With HSE06, we obtain for orthorhombic Gd2HfO6Sr (space group Cmc2_1, No. 36) a calculated bandgap energy of 4.8 eV.
With r2SCAN, we obtain for tetragonal CCoY (space group P4_2/mmc, No. 131) a calculated bandgap energy of 0.0 eV. Experimentally, it has a band gap of 0 eV (a metal, no gap).